* V_O–N complex near the a-Al2O3/a-InGa3Zn2O8 interface, 1.1 Å into the amorphous InGa3Zn2O8 from interface 1: HISS (remark: one site in one model; a metastable level in HSE06; the same calculation in HSE06 missed its lab check) transition level above valence band of amorphous InGa3Zn2O8 (0/-1) 2.34 eV
* Al on Ga's site with added H near the interface of amorphous HfO2 on amorphous InGa3Zn2O8, 1.1 Å into the amorphous InGa3Zn2O8 from interface 1: HISS (remark: one site in one model; one charge is only metastable; the same calculation in HSE06 missed its lab check) transition level above valence band of amorphous InGa3Zn2O8 (+1/-1) 4.72 eV